First-principles data

When an O atom (bonded to 1 In, 1 Ga and 2 Zn at 1.90 to 2.27 Å) in amorphous InGaZnO4 cooled from the melt at 270 K/ps (defect-free, melt-quenched sample 4) is calculated with r2SCAN (remark: such values missed their lab check; a learned potential made the glass), the ¹⁷O quadrupole coupling constant (C_Q) is -4.68 MHz and the EFG asymmetry parameter η is 0.40.